Simulation summary

zinc indium selenide [I-4, No. 82], neutral In antisite on the Zn site (In_Zn), relative to the pure elements, supercell of 35 atoms by DFT (PBEsol) (remark: doubtful: the cell, or its vacuum, may be too small for this result) => formation energy 1.1 eV
Cu4SbAs [P4mm, No. 99], neutral vacancy on the Cu sublattice (V_Cu) (next to 1 As, 4 Cu and 4 Sb), relative to the pure elements, supercell of 24 atoms by PET-OMAD-S (machine-learned potential) => formation energy 0.1 eV
Sn2GeSi [P-4m2, No. 115], neutral vacancy on the Ge sublattice (V_Ge), in-plane strain: +0.5% biaxial, plane: (001), cell size: 32 atoms, μ_i = μ_i(pure element) by SevenNet-0 (machine-learned potential) => formation energy 0.9 eV
TaGe2 [P3212], neutral H interstitial, 27-atom cell, Ge-rich by DFT (r2SCAN) (remark: doubtful: it includes the strain energy of another functional's geometry) => formation energy 1.1 eV
willemite-II silicon nitride, neutral H interstitial defect (H_i), 28-atom supercell, Si-rich conditions by SevenNet-0 (machine-learned potential) => formation energy 1.0 eV
Al2BP3 [I-4m2, No. 119], neutral vacancy on the B sublattice (V_B), relative to the pure elements, supercell of 30 atoms by PET-OMat-S (machine-learned potential) => formation energy 2.2 eV
Cd2SSe [Pm, No. 6], neutral vacancy on the Cd sublattice (V_Cd) (site 2 of 8), relative to the pure elements, supercell of 32 atoms by DFT (PBE) => formation energy 3.9 eV
Si2CGe [P-4m2, No. 115], neutral Ge antisite on the Si site (Ge_Si), biaxially strained by -1% in the (001) plane (ordered-cell indices), supercell of 32 atoms, chemical potentials of the pure elements by DFT (PBE) => formation energy 0.6 eV